Calculated properties

| Formula | System | Theory | Remark | Result |
|---|---|---|---|---|
| amorphous InGaZnO<sub>4</sub> with a low mass density of 5.24 g cm⁻³ | O atom (bonded to 2 In and 1 Ga; 3.41 Å from the defect) at an O vacancy (charge +2; the missing O was bonded to 1 In, 1 Ga and 1 Zn; nearest metals Ga at 2.1 Å, In at 2.4 Å, Zn at 2.4 Å, Zn at 2.8 Å and In at 3.2 Å) | HSE06 on r2SCAN geometries | such values missed their lab check; a learned potential made the glass | quadrupole coupling C_Q of ¹⁷O 5.36 MHz |
| amorphous In-Ga-Zn oxide (In:Ga:Zn = 2:1:2) | O atom (bonded to 2 In, 1 Ga and 1 Zn; 4.00 Å from the defect) at interstitial H (charge +1; as a hydroxyl; nearest metals In at 2.6 Å, In at 2.7 Å, Zn at 2.7 Å, Zn at 2.8 Å and Zn at 3.0 Å) | HSE06 on r2SCAN geometries | such values missed their lab check; a learned potential made the glass; the sign means little, as η is near 1 | quadrupole coupling C_Q of ¹⁷O 1.06 MHz |
| amorphous mixed oxide of indium, gallium and zinc in the atomic proportions 2:1:1 | O atom (bonded to 2 In and 1 Ga at 1.87 to 2.14 Å), quenched sample no. 7, free of defects | DFT-r2SCAN | such values missed their lab check; a learned potential made the glass | quadrupole coupling C_Q of ¹⁷O 5.92 MHz; field-gradient asymmetry η 0.57 |
| amorphous mixed oxide of indium, gallium and zinc in the atomic proportions 3:2:1 | O atom (bonded to 3 In and 1 Zn; 2.89 Å from the defect) at interstitial H (charge +1; as a hydroxyl; nearest metals Ga at 2.4 Å, In at 2.6 Å, Zn at 2.6 Å, Ga at 2.8 Å and In at 3.1 Å) | DFT-r2SCAN | such values missed their lab check; a learned potential made the glass | quadrupole coupling C_Q of ¹⁷O 1.43 MHz; field-gradient asymmetry η 0.48 |